Simulation summary

Crystal; Space group; Method; Conduction-band effective mass [m_e]
monoclinic Na8As2S; C2/m, No. 12; DFT-r2SCAN; 0.15